Calculated properties

[DD-PBE0 on HSE06 geometries] tetragonal SrTiO3 (I4/mcm), Tc on Ti's site, charge +1, spin 1, about C1 symmetry, nucleus: Tc with 6 O at 1.89 to 2.01 Å, part of the defect and with the most spin (remark: not checked against measurements; some of the distortion may be the host's own): eQV_zz/h for the technetium-99 nucleus = 23.3 MHz